Simulation summary

[CCSD(T)//ωB97X-D3(BJ)] process SnF₄(PH₃)(g) + e⁻ → SnF₃(PH₃)(g) + F⁺(g) + 2e⁻ (remark: not checked against measurements): thermochemical threshold energy at 0 K = 22.16 eV
[r2SCAN] a-InGaZnO (In:Ga:Zn = 4:1:1), O atom (bonded to 4 In; 3.61 Å from the defect) at an O vacancy holding one H (charge +1; as H on metal; the missing O was bonded to 3 In; nearest metals In at 2.1 Å, In at 2.3 Å, In at 2.5 Å, In at 3.1 Å and In at 3.2 Å) (remark: not checked against measurements; a learned potential made the glass; without the cell's charged background, about 0.2 eV higher per unit of positive charge; with the core hole its sign may differ): initial-state O 1s binding-energy shift (relative to its element's mean in the defect-free film) = -0.10 eV, initial-state O 1s binding-energy shift (relative to the same atom without the defect) = 0.03 eV
[r2SCAN on HSE06 geometries] wurtzite gallium(III) nitride, Zn atom occupying a Ga lattice site paired with a Zn atom occupying a Ga lattice site, charge -1, spin 1/2, about Cs symmetry, nucleus: N with 3 Ga at 1.92 to 1.93 Å and 1 Zn at 2.02 Å, 3.21 Å from the atom with the most spin, mean of 2 alike (remark: in a test radical the isotropic part was over 25% off the all-electron value): isotropic ¹⁴N hyperfine coupling a = 10.8 MHz, axial ¹⁴N hyperfine coupling b (A∥ = a + 2b) = 5.49 MHz
[HSE06 on r2SCAN geometries] Si(110), with one H on each top Si atom, then modified (added HF: 1.6 per nm²), recoil ejection of F from the surface, kick along the outward normal to the F atom, which has 1 F-Si bond to the surface and is outermost, 1.25 nm² cell at 0 K (remark: the same calculation in r2SCAN missed its lab check on differences between elements' cohesive energies): frozen-atom removal energy (to take neutral F far away with every atom frozen) = 6.44 eV
[ωB97M-V//r2SCAN+rVV10] uncovered (110) surface of TiO₂ in the rutile structure, ligand transfer O* + SiF4 → O-SiF3* + F*, which hands F to a top Ti atom (originally bonded to 5 O), 1.15 nm^2 surface supercell (remark: not checked against measurements; sensitive to the slab's thickness): activation barrier (from the adsorbed state) = 0.37 eV, transition-state energy (relative to the separated reactants) = -0.31 eV, reverse barrier = 1.38 eV, overall barrier (largest rise from any state to a later one) = 0.37 eV
[PBEsol] Ge:Hf₀.₂₅Zr₀.₇₅O₂ in the antipolar Pbca phase, 3.12 cation% Ge, fully relaxed Zr₂₄Hf₇GeO₆₄ supercell, one special quasi-random structure (remark: not checked against measurements): shortest edge of the pseudocubic cell = 5.010 Å, middle edge of the pseudocubic cell = 5.058 Å, longest edge of the pseudocubic cell = 5.228 Å
[binary-encounter-Bethe (BEB) theory on G0W0 levels//ωB97X-D3(BJ)] gaseous P(CF3)2, name: bis(trifluoromethyl)phosphorus (remark: not checked against measurements): electron-impact ionization rate coefficient (Maxwellian electrons, kT = 2 eV) = 8.1e-17 m³/s, electron-impact ionization rate coefficient (Maxwellian electrons, kT = 3 eV) = 9.1e-16 m³/s, electron-impact ionization rate coefficient (Maxwellian electrons, kT = 5 eV) = 8.1e-15 m³/s, electron-impact ionization rate coefficient (Maxwellian electrons, kT = 10 eV) = 5.7e-14 m³/s
[transition-state theory on r2SCAN+rVV10] amorphous ZnSnO3, reaction Sn-O + NH3 → Sn-NH2 + H-O of one molecule with one Sn-O bond, at one 2.03 Å bond picked as typical, with the attacked Sn bonded to 6 O, and the leaving O to 1 Zn and 2 Sn at angles of 106° and 128° to the bond (remark: not checked against measurements; a learned potential made the glass; other bonds change too; may be several orders of magnitude too high; the search is unsure in glasses with a metal; rough, as the saddle's unstable mode wasn't resolved; the energy may include a settling of the glass; a higher saddle may lie on the way; no tunnelling or back reaction): log10 of the rate per bond in s⁻¹ (in equilibrium with the gas at 1 bar, 25 °C) = -39.8
[RPBE//rev-vdW-DF2] the reaction Ti(CH3)CpCl2* → TiCpCl2* + CH3* on Al-terminated Al3Ti(110): activation barrier from the adsorbed reactant = 0.58 eV
[rev-vdW-DF2] reaction TiCl4* → TiCl3* + Cl* on Al-terminated γ-TiAl(110) precovered with 8.8 Cl per nm², cell cross-section 1.37 nm^2 (remark: this method missed its lab check on clean surfaces' barriers; the layer has a lower arrangement that the search missed; the surface itself rearranges; the layer rearranges into a higher form than its reference, and a lower one may exist; the search may have missed a lower arrangement of the layer; may include a further rebuilding of the surface; the layer is metastable; only an estimate, as no saddle converged; it binds differently on the clean surface): energy of the transition state less that on the clean surface, both relative to the gas = 3.80 eV
[rev-vdW-DF2//r2SCAN+rVV10] acetic acid adsorbed on hydroxylated MgO(111), with 13.1 bridging OH per nm², intact molecule, surface coverage 1.09 nm^-2 (remark: not checked against measurements): adsorption energy (negative if bound) = -0.82 eV
[r2SCAN] a-InGaZnO (In:Ga:Zn = 1:3:6), O atom (neighbours Ga at 1.89 Å (which has 3 O), Zn at 1.96 Å (4 O), Zn at 2.10 Å (4 O), In at 2.20 Å (5 O); H at 2.17 Å; 1.71 Å from the defect) at an O vacancy holding one H (charge 0; as H on metal; the missing O was bonded to 1 In, 2 Ga and 1 Zn; nearest metals Zn at 1.7 Å, Ga at 1.9 Å, Ga at 2.3 Å, In at 2.7 Å and Ga at 3.2 Å) (remark: not checked against measurements; a learned potential made the glass; it may ionize in a larger cell; this form is never the stable one in HSE06): isotropic ¹⁷O hyperfine coupling = -76.0 MHz, principal ¹⁷O hyperfine value (smallest in size) = -63.0 MHz, principal ¹⁷O hyperfine value (middle in size) = -63.0 MHz, principal ¹⁷O hyperfine value (largest in size) = -101 MHz
[r2SCAN+rVV10] a single Ta adatom at a B step (with a triangular microfacet) of Al(111) (remark: the adatom is metastable, as it's lower once it enters or rearranges the surface; the adatom is partly embedded, or the surface buckles under it): distance to the nearest Al atom (at the step's foot) = 2.59 Å, magnitude of its Hirshfeld spin moment (at the step's foot) = 0.00 μB
[r2SCAN+rVV10] bare (110) surface of GaAs, etch step (*As)2(*AsBr)GaBr → the surface without it + GaBr(g) (GaBr leaving; once the site has reacted with 1 Br2), supercell cross-section 1.35 nm²: zero-point correction to the reaction energy (to the separated products) = -0.05 eV
[rev-vdW-DF2] CH₃CHCH(a) → CH₂CHCH(a) + H(a) on the Al-terminated (101̄1) face of Ni₂Al₃ (remark: this method missed its lab check): activation barrier from the adsorbed reactant = 1.07 eV
[r2SCAN] hafnium monocarbide (space group Fm3̄m), vacancy-mediated migration of Pt, substitutional on the C site, paired with a C vacancy, chemical potentials limited by the elemental phases or spontaneous vacancy formation, competing compounds neglected (remark: this method missed its lab check; diffusion in real samples may be far faster): activation energy of diffusion with equilibrium vacancies (Hf-rich) = 3.88 eV, activation energy of diffusion with equilibrium vacancies (C-rich) = 5.32 eV
[optB88-vdW//rev-vdW-DF2] reaction Hf(CH3)2Cp2(g) + SiHCl3(g) + 8 H2(g) → HfSi(s) + 9/2 C2H4(g) + 3 CH4(g) + 3 HCl(g) (remark: this method missed its lab check, putting depositions too far uphill): electronic reaction energy = 0.50 eV, reaction free energy with each gas at 1 bar (200 °C) = 0.34 eV, reaction free energy with each gas at 1 bar (300 °C) = 0.11 eV, reaction free energy with each gas at 1 bar (400 °C) = -0.10 eV
[HSE06] Si2N2O (space group Cmc21), Cu on Si's site, net spin 4 μB at charge +1 and 3 μB at charge 0: mass-weighted displacement ΔQ between the charge states (+1/0) = 1.31 amu^½ Å, largest displacement of an atom between the charge states (+1/0) = 0.13 Å
[r2SCAN] Zn₂SnO₄ (P₄₁₂₂) containing 7.7×10²⁰ cm⁻³ substitutional W on Zn sites (3.12% site fraction), periodic neutral impurity centers of point group 2, first coordination shell of 6 O, pristine r2SCAN lattice vectors, non-SOC calculation (remark: not checked against measurements): mean energy of the minority-spin W d level in the conduction band (above the valence band edge) = 5.17 eV, bottom of the minority-spin W d level in the conduction band (above the valence band edge) = 4.84 eV, top of the minority-spin W d level in the conduction band (above the valence band edge) = 5.58 eV, filling of the minority-spin W d level in the conduction band = 0.0 %, share on W of the minority-spin W d level in the conduction band = 45 %
[r2SCAN with semicore states] a-InGaZnO (In:Ga:Zn = 5:1:3), 96 O atoms, defect-free, melt-quenched sample 5 (remark: such values missed their lab check; a learned potential made the glass): mean size of the quadrupole coupling C_Q of ¹⁷O (over all) = 2.98 MHz, mean size of the quadrupole coupling C_Q of ¹⁷O (over the 29 bonded to 3 metals) = 4.41 MHz, mean size of the quadrupole coupling C_Q of ¹⁷O (over the 66 bonded to 4 metals) = 2.38 MHz
[DD-r2SCAN] theta-aluminium oxide, Hf atom occupying an Al lattice site paired with a Si atom occupying an Al lattice site, minimum-energy configuration at every charge state (remark: not checked against measurements): transition level above valence band (0/-1) = 7.31 eV, pressure coefficient of the transition level's height above the valence band (0/-1) = 4 meV/GPa, pressure coefficient of the transition level's depth below the conduction band (0/-1) = 42 meV/GPa
[r2SCAN+rVV10] adsorbed Au 3-mer on O-modified Mo(110) (2×1 adlayer, θ = 1/2, threefold-coordinated sites), lowest-energy 3D or upright configuration: shortest Au-Au distance within the cluster = 2.62 Å, shortest distance to a surface Mo atom = 2.70 Å, net Bader charge on the cluster = -0.71 e, net Hirshfeld spin moment on the cluster = 0.0 μB, adhesion energy against the free cluster frozen in this shape (positive if bound) = 5.82 eV
[rev-vdW-DF2] SiCl₃–Cl bond-breaking step SiCl₄* → SiCl₃* + Cl* on Si-terminated CoSi₂(111) with 3.6 CO nm⁻² preadsorbed, cell cross-section 1.12 nm^2: Si-Cl distance in the transition state (breaking bond) = 2.38 Å, magnitude of the transition state's imaginary frequency (rigid slab) = 145 cm-1, net Bader charge on the adsorbate in the transition state = -0.36 e, zero-point correction to the forward barrier = -0.03 eV
[transition-state theory on r2SCAN+rVV10] α-cristobalite SiO₂(101) surface with 4.9 single silanol groups/nm², reaction O-H* + POCl3 → O-POCl2* + HCl (first ligand exchange), slab area 1.63 nm² per cell (remark: this method missed its lab check on barriers): log10 of the rate constant of crossing the barrier in s⁻¹ (from the adsorbed state, 300 °C) = -1.7, log10 of the rate constant of crossing the barrier in s⁻¹ (from the adsorbed state, 400 °C) = 0.2
[r2SCAN] substitutional silver on an tungsten site in a-Ni₅₅W₄₅, average over sites (remark: not checked against measurements; a learned potential made the glass; only 1 site gave a value): substitution energy (against bulk Ag and bulk W) = 1.53 eV
[rev-vdW-DF2//r2SCAN+rVV10] WF₆ adsorbed on a bare amorphous HfO₂ slab, coverage 0.84 per nm², reacted: split into WF5 (on Hf and O) and F (on Hf), 1 W-F bond opened (remark: not checked against measurements; one small patch, and a learned potential made the glass; other products may be lower): reactive adsorption energy from the gas (negative if exothermic) = -2.64 eV
[HISS] a Ga vacancy near the interface of Al2O3 on Ga-terminated GaAs(001), 0.1 Å into the GaAs from interface 1, the upper cation-terminated (001) face of GaAs against Al2O3, at a site bonded to 2 As + 3 O (remark: one site in one model; includes a wider rearrangement of the stack; not converged with the cell's size; the same calculation in HSE06 missed its lab check): transition level above valence band of GaAs (-1/-3) = 0.81 eV
[r2SCAN+rVV10] diamond(100)-(2×1), with one H on each dimer atom, etch step (*C)2(*CH)CH + Br(g) → (*C)2(*CH)C• + HBr(g) (Br• taking H), 1.01 nm² cell (remark: this method missed its lab check on barriers; no saddle was found; semilocal DFT tends to lower or remove radicals' barriers; the gas has taken charge in one state, which semilocal DFT tends to put too low): activation barrier (from the adsorbed state) = 1.32 eV
[LAK with a full core hole on r2SCAN geometries] amorphous Ga-Zn oxide (Ga:Zn = 1:5), O atom (neighbours Ga at 1.80 Å (which has 4 O), Ga at 1.82 Å (4 O), Zn at 1.96 Å (4 O)), defect-free, quenched sample 1, 1 eV broadening, energy scale calibrated to ZnO's measured peak (remark: not checked against measurements; a learned potential made the glass): peak cross-section of the O K-edge absorption (1st of 2 peaks) = 1.20 Mb, peak cross-section of the O K-edge absorption (2nd of 2 peaks) = 0.34 Mb
[PBEsol on HSE06 geometries] GaN(0001) with an overlayer of Al₂O₃, interstitial H (charge -1; 3.3 Å into the amorphous Al2O3 from the interface at the Ga face (0001) of GaN; nearest its centre are H at 0.0 Å, Al at 1.6 Å and Al at 1.7 Å) in a stack (remark: atoms' shifts narrowly missed their lab check; one small model of the interface; the glass has partly ordered; includes a wider rearrangement of the stack): initial-state O 1s binding-energy shift caused by the defect (one atom 3.1 Å from the defect's centre) = -0.37 eV, initial-state Al 2p binding-energy shift caused by the defect (one atom 3.1 Å from the defect's centre) = -0.31 eV
[r2SCAN on HSE06 geometries] β-gallia (space group C2/m), Zn atom occupying a Ga lattice site paired with a Zr atom occupying a Ga lattice site, charge +1, spin 1/2, on the Ga site with 4 O at a mean 1.84 Å and the Ga site with 6 O at a mean 2.00 Å, about C1 symmetry, nucleus: Ga with 4 O at 1.83 to 1.87 Å, 3.19 Å from the atom with the most spin: quadrupole coupling eQVzz/h of ⁶⁹Ga = 19.0 MHz, net spin on the atom (in its Voronoi cell) = -0.003 electrons
[r2SCAN+rVV10] vacancy-compensated Gd-doped Pca2₁ Hf₀.₅Zr₀.₅O₂, Gd on 6.25% of cation sites and vacancies on 1.56% of O sites, film orientation (001), biaxial strain +2%, one Hf₁₅Zr₁₅Gd₂O₆₃ SQS, switching path: uniform, via Pbcm, oxygen through the cation planes (remark: 4f levels left out): volume per cation site (at the transition state) = 33.84 Å³, calculated band gap (at the transition state) = 3.60 eV